Calculated properties

SrNa6F8 in R-3, no. 148
functional: PET-MAD-S 1.6 (machine-learned potential)
elastic tensor component C44: 18.61 GPa
Poisson's ratio νH in the Hill approximation: 0.363
longitudinal sound velocity vl (polycrystalline): 4.726 km/s
isotropic aggregate VS: 2.194 km/s
Debye temperature derived from elastic moduli: 306.7 K

MgCd2ZnSe4 in R3m
functional: r²SCAN+D4
directionally averaged hole effective mass (harmonic mean): 0.358 m0